Computed values

Compound	Symmetry	System	Theory	E_form [eV]
BaZn2Al	R3m	neutral Zn vacancy (site 1 of 2), 32-atom cell, from the pure elements	DFT-r2SCAN	0.8
In7P3As4	Imm2	neutral As interstitial, 28-atom cell, from the pure elements	DFT-PBEsol	2.4
Ta2Mo	P-3m1	neutral Mo vacancy, 36-atom cell, Ta-rich	DFT-PBEsol	3.4
MgPb3S4	R-3m	neutral S vacancy (next to 6 Pb), 32-atom cell, from the pure elements	DFT-PBEsol	2.0